Computed values

Au$_2$GaSb [No. 166] by r2SCAN+SOC (remark: doubtful: it includes the strain energy of another functional's geometry) → E$_{form}$ -0.05 eV atom⁻¹
WV2S2Se4 [Cm] by DFT-PBEsol (remark: doubtful: it includes the strain energy of another functional's geometry) → E$_{form}$ -0.77 eV atom⁻¹
W2IrRh [I4/mmm] by RPA@r2SCAN → E$_{form}$ -0.23 eV atom⁻¹
LiCd$_2$InTe$_2$Se$_2$ [No. 42] by LAK (remark: doubtful: it includes the strain energy of another functional's geometry) → E$_{form}$ -0.81 eV atom⁻¹